First-principles data

tetragonal BaNiSnGe2 [I4mm] by PBEsol => ΔHf -0.50 eV atom⁻¹
PdGa2S4 [C2/m] by HSE06 (remark: doubtful: it includes the strain energy of another functional's geometry) => ΔHf -0.53 eV atom⁻¹